Compound; Space group; System; Theory; Cell volume per atom [Å^3/atom]
indium titanium copper oxide In3TiCu2O6; C2/m; -; MACE-MPA-0 (machine-learned potential); 14.7
CsClF; I4/mmm; -; PBEsol+D3; 27.6
ZrSn2S4Se2; C2/m; -; r²SCAN+rVV10; 24.2
InAlSbAs; P3m1; -; r2SCAN; 28.9
intermetallic CaPb2; R-3m; -; LDA; 31.9
intermetallic WNi3; P63/mmc; +3.6% equibiaxial strain in (11-20); PET-OMat-S (machine-learned potential); 12.4
intermetallic Ru2NiAl; Fm-3m; -1% equibiaxial strain in (001); optPBE-vdW; 13.1
SbInO3; Pnma; -; PET-OMat-S (machine-learned potential); 13.9